According to SevenNet-0 (machine-learned potential), Ga2Si2Se7 in C2/m has a bulk modulus of 27 GPa. At the hybrid DFT (HSE06) level, SiO2 in Cc (remark: doubtful) shows a directionally averaged hole effective mass (harmonic mean) of 2.358 m₀. According to mBEEF, tetragonal Ti$_2$MoCo$_6$Al$_3$ in P4/mmm (remark: doubtful: it includes the strain energy of another functional's geometry) has a formation energy per atom of -0.51 eV atom⁻¹. At the PET-OMat-S (machine-learned potential) level, V2CuAl2Ga in I4/mmm (remark: without LO-TO splitting) shows a highest phonon wavenumber at q = 0 (without LO–TO splitting) of 373 cm⁻¹. According to DFT (PBEsol), tetragonal Nb$_2$VPt in P4$_2$/mmc (without spin polarization) has an a-axis length of 5.042 Å, a unit cell dimension c of 4.990 Å, a ρ$_{calc}$ of 11.30 g/cc and an average nearest-neighbor distance of 2.572 Å. In experiments on Bi2Te3 (R-3m), the electron mass is 0.58 m_e (tetradymite, density-of-states). According to HLE17, tellurobismuthite (Bi$_2$Te$_3$) has an effective mass of electrons of 0.15 m₀. At the DFT-LDA level, antifluorite K$_2$SnCl$_6$ (remark: doubtful) shows a directionally averaged hole effective mass (harmonic mean) of 1.384 m₀. According to DFT (r2SCAN), tetragonal Ta$_4$WC$_4$ in I4/m has a formation energy per atom of -0.61 eV atom⁻¹.